{"formula": "a-InGaZnO4 with 6.9 OH/nm²", "case": "reaction O-H* + O-Si(SiCl3)Cl2* → (O)2Si(SiCl3)Cl* + HCl (later ligand exchange; following O-H* + Si2Cl6 → O-Si(SiCl3)Cl2* + HCl; the grafted Si is bonded to one O of the surface; SiCl3 = trichlorosilyl), cell cross-section 1.16 nm² parallel to the surface", "xc": "r2SCAN+rVV10", "remark": "this method missed its lab check on barriers; may be largely strain; one patch of a glass that a learned potential made", "activation barrier [eV]": 0.34, "reverse barrier (from the adsorbed products) [eV]": 0.56, "overall barrier (largest rise from any state to a later one, desorption included) [eV]": 0.47}
{"formula": "aqueous-phase reaction of HF and H3O⁺ with the Si cluster model Si(SiH3)(OH)2-SiH3 that breaks the Si–Si bond", "case": "1 M pre-complexed etchant, +3 explicit H2O, associative route", "xc": "r2SCAN-D4/SMD//B3LYP-D4", "remark": "this method missed its lab check", "Gibbs energy of the reactant complex relative to the separated reactants (25 °C) [kJ/mol]": 21.1, "Gibbs energy of the first transition state relative to the separated reactants (Si-F forms and H transfer, 25 °C) [kJ/mol]": 75.5, "Gibbs energy of the intermediate relative to the separated reactants (adduct, 25 °C) [kJ/mol]": 60.0, "Gibbs energy of the second transition state relative to the separated reactants (Si-Si breaks and 2 H transfers, 25 °C) [kJ/mol]": 91.8, "Gibbs energy of the product complex relative to the separated reactants (25 °C) [kJ/mol]": -97.1}
{"formula": "S in hcp Ru at the symmetric tilt grain boundary with boundary plane (10-11) and rotation axis [1-210]", "case": "area per solute atom of 0.66 nm²", "xc": "PBEsol", "remark": "the same calculation in r2SCAN missed its lab check", "segregation energy from a substitutional site in bulk Ru (negative if bound) (most stable site) [eV]": -1.11}
{"formula": "aqueous SiCl2(OH)-Cl + OH⁻ reaction (Si-Cl bond broken)", "case": "associative pathway, 3 additional explicit waters, etchant concentration 1 mol/L", "xc": "DLPNO-CCSD(T)/CBS//B3LYP-D4 plus ωB97M-V/SMD solvation", "remark": "this method missed its lab check; the change with temperature is unreliable", "log10 of the Eyring rate per bond in s⁻¹ (80 °C, 1 mol/L of etchant)": 1.0}
{"formula": "charge-compensated V-doped polar orthorhombic Hf0.5Zr0.5O2 (Pca2_1) with V on 12.5% and vacancies on 3.12% of the cation sites", "case": "zero pressure, single Zr14Hf13V4O64 SQS realization, uniform (no nucleation or domain walls) switching via Pbcm with through-plane O displacement past the cations", "xc": "LDA", "remark": "not checked against measurements", "switching barrier [meV per formula unit]": 115.8, "energy of the reversed state relative to the start, with the dopants left in place [meV per formula unit]": 0.7, "spontaneous polarization (half the charge switched along c) [μC/cm²]": 80.4}
{"formula": "bare Si(100) in the p(2×2) buckled-dimer reconstruction", "case": "surface Si atom (bonded to 3 Si, and to C of the adsorbate; 0.5 Å below the adsorbate-free surface's top heavy atom) beside reacted W(CO)6 (split into C5O5W (on Si) and CO (on Si)), adsorbed at an areal density of 0.85/nm²", "xc": "PBEsol ΔSCF on r2SCAN+rVV10 geometries", "remark": "its lab check passed, but had no case like this; other products may be lower", "core-level Si 2p3/2 binding energy (from the vacuum level of the adsorbate-free surface, calibrated to one measured line) [eV]": 105.27, "core-level Si 2p3/2 binding-energy shift (relative to the substrate's own line) [eV]": 0.93}
{"formula": "aqueous Si(OH)2-NH in the ring Si(OH)2NH(SiH2NH)2", "case": "before reaction begins at the bond denoted by the dash", "xc": "B3LYP-D4/C-PCM", "Si-N distance (bond to the leaving group) [Å]": 1.714}
{"formula": "amorphous In-Ga-Zn-O (In:Ga:Zn = 2:1:1)", "case": "O atom (bonded to 2 In and 2 Zn; 2.56 Å from the defect) at an O vacancy holding two H (charge +2; as one H on metal and a hydroxyl; the missing O was bonded to 1 In, 1 Ga and 2 Zn; nearest metals In at 1.8 Å, Zn at 2.0 Å, Zn at 2.2 Å, Ga at 2.4 Å and Zn at 3.6 Å)", "xc": "LAK on r2SCAN geometries", "remark": "such values missed their lab check; a learned potential made the glass", "quadrupole coupling C_Q of ¹⁷O [MHz]": 3.08}